First-principles data

K2OsO2Br3Cl (Fmm2)
functional: r²SCAN
cell volume per atom: 26.5 Å^3/atom

TaVSi2As2 (P4mm)
functional: AM05
average DOS within approximately ±0.2 eV of the Fermi level: 0.258 states/eV per atom